Computed values

r2SCAN gives Y5SnSe4 [I4/m] a unit cell dimension a of 9.286 Å, a unit cell dimension c of 5.863 Å, a crystallographic density Dx of 5.775 g/cm^3, an average nearest-neighbour interatomic distance of 2.914 Å and a minimum interatomic distance of 2.910 Å.